First-principles data

At the DFT (r2SCAN) level, NiBi17Y6O36 [P1] shows a ΔEf of -1.84 eV/atom.
At the r2SCAN+rVV10 level, Zn3Mg6Sr [C2/m] shows a ΔEf of -0.12 eV/atom.
According to DFT (r2SCAN), OsRb4O4 [C2/m] has a ΔEf of -1.41 eV/atom.
According to r2SCAN+rVV10, ordered MgTe0.25Se0.75 [R3m] has a ΔEf of -1.32 eV/atom.
According to r2SCAN+rVV10, WB26N27 [Cm] has a ΔEf of -1.27 eV/atom.
At the r2SCANh level, CoLaN3 [C2/m] shows a ΔEf of -0.54 eV/atom.
According to vdW-DF-cx, InBiSe3 [R3m] has a ΔEf of -0.44 eV/atom.
According to DFT (r2SCAN), Fe5Si3 [P63/mcm] has a ΔEf of -0.24 eV/atom. In the lab, Fe5Si3 (P63/mcm) shows a formation enthalpy of -245 kJ/mol (298 K).
According to r2SCAN+rVV10, Bi3La4Te [I4/mmm] has a ΔEf of -1.47 eV/atom.
At the hybrid DFT (HSE06) level, Mg3Te2Se [Cc] shows a ΔEf of -1.16 eV/atom.
According to DFT (r2SCAN), In5Mg7 [P4/mmm] has a ΔEf of -0.12 eV/atom.
According to DFT (r2SCAN), hexagonal elpasolite AlNaCs2F6 [R-3m] has a ΔEf of -3.44 eV/atom.
At the r2SCAN+rVV10 level, ordered HgTe0.8Se0.2 [R3m] shows a ΔEf of -0.17 eV/atom.
According to DFT (r2SCAN), OsLuB2 [Pnma] has a ΔEf of -0.69 eV/atom.
At the DFT (r2SCAN) level, PdNbB [Cmcm] shows a ΔEf of -0.66 eV/atom.
At the DFT (r2SCAN) level, ReGa31Sb8As24 [R3m] shows a ΔEf of -0.32 eV/atom.